DFT results

r2SCAN run on F on O's site in amorphous InGaZnO4 of low density (5.53 g/cm³), at an O site originally bonded to In at 2.13 Å, In at 2.16 Å, In at 2.22 Å, In at 2.34 Å (remark: a learned potential made the glass; not checked against measurements; one site in one model) finished: reaction energy of filling the O vacancy (negative if favourable) (from ½F2, charge 0 when empty and +1 when filled, Fermi level at the conduction band minimum) = -4.52 eV, reaction energy of filling the O vacancy (negative if favourable) (from ½F2, charge +2 when empty and +1 when filled, Fermi level at the conduction band minimum) = -5.30 eV